First-principles data

[HSE06 with spin–orbit coupling] Se for Ge in plane 1 (site 7, with 3 Ti, 2 Ge and 1 Si as neighbours) at a contact of amorphous Ti0.50(Si,Ge)0.50 on Si0.5Ge0.5, wide sample 3: segregation energy E_seg from the bulk = -1.97 eV, ΔΦ_Bn = -0.0803 eV
[HSE06 with spin–orbit coupling] As for Si in plane 1 (site 1, with 1 Ge and 3 Si as neighbours) at a contact of amorphous Ti0.33(Si,Ge)0.67 on Si0.5Ge0.5, sample 3: segregation energy E_seg from the bulk = -0.893 eV, ΔΦ_Bn = -0.398 eV
[r2SCAN (VASP, relaxed)] P in a void on the film side of the a-Ti₀.₅₀Si₀.₅₀/Si interface (sample 23, site 1, coordinated by 3 Ti and 3 Si): segregation energy E_seg from the bulk = -1.23 eV, ΔΦ_Bn = -0.014 eV, volume change on adding the dopant = 4.78 Å³
[HSE06 with spin–orbit coupling] B-on-Si substitution with 6 Ti and 2 Si neighbours in the film of the a-Ti₀.₅₀Si₀.₅₀-on-Si contact (site 7, sample 8): segregation energy E_seg from the bulk = -0.777 eV, ΔΦ_Bn = -0.0968 eV
[r2SCAN (VASP, relaxed, spin orbit: False)] In-on-Si defect in atomic layer 2 (site 4, next to 4 Si atoms) of the Si/amorphous Ti₀.₅₀Si₀.₅₀ junction, sample 10: segregation energy E_seg from the bulk = -1.11 eV, ΔΦ_Bn = 0.270 eV, volume change on adding the dopant = 5.40 Å³
[HSE06 with spin–orbit coupling] Ga-on-Si defect in atomic layer 4 (site 4, next to 4 Si atoms) of the Si/amorphous Ti₀.₅₀Si₀.₅₀ junction, sample 9: segregation energy E_seg from the bulk = -1.23 eV, ΔΦ_Bn = 0.621 eV
[r2SCAN (our DFT code, on VASP's structure, k points: 4)] Ga substituting for Si in the film (site 1, 2 Ge and 2 Si neighbors) of the amorphous Ti₀.₅₀(Si,Ge)0.50/Si₀.₅Ge₀.₅ contact (sample 11): segregation energy E_seg from the bulk = -0.536 eV, ΔΦ_Bn = 0.0963 eV
[PET-MAD (a learned potential, unrelaxed)] Se-on-Si substitution with 7 Ti and 2 Si neighbours in the film of the a-Ti₀.₅₀Si₀.₅₀-on-Si contact (site 10, sample 21): segregation energy E_seg from the bulk = -0.822 eV
[r2SCAN (VASP, relaxed)] S for Si in the film (site 8, with 5 Ti and 3 Si as neighbours) at a contact of amorphous Ti0.50Si0.50 on Si, wide sample 9: segregation energy E_seg from the bulk = -2.14 eV, ΔΦ_Bn = 0.00982 eV, volume change on adding the dopant = 8.22 Å³
[HSE06 with spin–orbit coupling] Sb-doped a-Ti₀.₅₀Si₀.₅₀/Si contact sample 14 (dopant on Si site 3, layer 2, coordination: 2 Ti + 4 Si): segregation energy E_seg from the bulk = -1.00 eV, ΔΦ_Bn = -0.067 eV
[r2SCAN (VASP, relaxed)] Al-on-Si defect in atomic layer 3 (site 1, next to 4 Si atoms) of the Si/amorphous Ti₀.₅₀Si₀.₅₀ junction, sample 14: segregation energy E_seg from the bulk = -1.43 eV, ΔΦ_Bn = 0.418 eV, volume change on adding the dopant = 6.10 Å³
[r2SCAN (VASP, relaxed)] Sb for Si in plane 5 (site 1, with 3 Ge and 1 Si as neighbours) at a contact of amorphous Ti0.50(Si,Ge)0.50 on Si0.5Ge0.5, sample 13: segregation energy E_seg from the bulk = -0.546 eV, ΔΦ_Bn = -0.833 eV, volume change on adding the dopant = 10.5 Å³
[r2SCAN (VASP, relaxed)] sample 6 of the a-Ti₀.₅₀(Si,Ge)0.50/Si₀.₅Ge₀.₅ contact stack with P in place of Si in the amorphous layer (site 9, coordination shell of 4 Ti, 1 Ge and 1 Si): segregation energy E_seg from the bulk = -1.43 eV, ΔΦ_Bn = 0.0129 eV, volume change on adding the dopant = -0.642 Å³
[r2SCAN (VASP, relaxed)] Sn-doped a-Ti₀.₅₀Si₀.₅₀/Si contact sample 16 (dopant on Si site 4, layer 2, coordination: 3 Ti + 3 Si): segregation energy E_seg from the bulk = -0.763 eV, ΔΦ_Bn = -0.0293 eV, volume change on adding the dopant = 9.88 Å³
[r2SCAN (VASP, unrelaxed)] As for Si in plane 4 (site 1, with 4 Si as neighbours) at a contact of amorphous Ti0.50Si0.50 on Si, sample 6: segregation energy E_seg from the bulk = -0.269 eV, ΔΦ_Bn = -0.643 eV
[PET-MAD (a learned potential, unrelaxed)] B in a void of the film (site 1, with no as neighbours) at a contact of amorphous Ti0.50(Si,Ge)0.50 on Si0.5Ge0.5, sample 17: segregation energy E_seg from the bulk = 2.21 eV